Computed values

compound  symmetry  case  method  remark  computed energy band gap [eV]  experiment
InNbO4(010) slab  P2/c, monoclinic  11.6 Å slab  SCAN+rVV10  -  3.73  -
Cr2MnZnF8  C2/m, monoclinic  -  HISS  not the ground state  4.31  -
Heusler ScNi2Ga(110) slab  -  6.3 Å slab  HSE12s  -  0.00  -
Ti2HfIr2CoGa2  P-4m2, tetragonal  -  DFT-HSE06  doubtful: it relaxed to a cell whose proportions differ from the given one's by over 8%  0.00  -
LaRuGe3  I4mm  (100) surface, 4.4 Å film  BLYP  -  0.00  -
Pb3GeSe4  Pm  -  DFT-HSE06  -  0.53  -
SnO2  P6_3/mmc, hexagonal  -  DFT-HSE06  -  3.64  SnO2 (tetragonal, P42/mnm): band gap 3.6 eV
Zr4CN  I41md  (110) surface, 5.4 Å film  DFT-r2SCAN  -  0.00  -
Ra2Sn  Fm-3m  (111) surface, 4.9 Å film  r2SCAN+SOC  -  0.20  -
rock-salt HfC  Fm-3m  -  v2-sregTM  -  0.00  -
ZrIrAs(100) slab  Imm2, orthorhombic  8.3 Å slab  DFT-PBEsol  -  0.00  -
Ta3Ag2  -  (110) thin film, thickness ≈ 7 Å, Cd substituted for the outermost Ag  DFT-HSE06  -  0.00  -
In4PAs3(010) slab  Cm, monoclinic  10.7 Å slab  DFT-HSE06  -  1.39  -
ZnInPSe  R3m, rhombohedral  -  M06-HF  -  6.45  -
BaMg2PNO8  P3, trigonal  -  vdW-DF3-opt2  -  4.20  -
K2HgSeTe  P21/m  -  DFT-HSE06  -  1.50  -
NaMg2AlSe4(100) slab  I-42m, tetragonal  6.3 Å slab  DFT-HSE06  -  2.47  -
Ca4MgTe5(11-20) slab  R-3m, rhombohedral  4.4 Å slab  TASK  -  3.57  -
NaAgBaFeV2O8  P3m1, trigonal  -  DFT-HSE06  -  2.77  -
Li6SnSi2F18  P3  -  DFT-r2SCAN  -  7.08  -
Pd4NiIn5(110) slab  P4/mmm, tetragonal  9.0 Å slab  r2SCAN+rVV10  -  0.00  -
LiInSe2(10-10) slab  R-3m, rhombohedral  9.0 Å slab  DFT-HSE06  -  0.00  bulk LiInSe2 (Pna21): band gap 2.85 eV
Ca2HgI4  R-3m, rhombohedral  -  DFT-HSE06  -  3.91  -
Al8N2P4SbAs  Fmm2, orthorhombic  -  DFT-PBEsol  -  0.18  -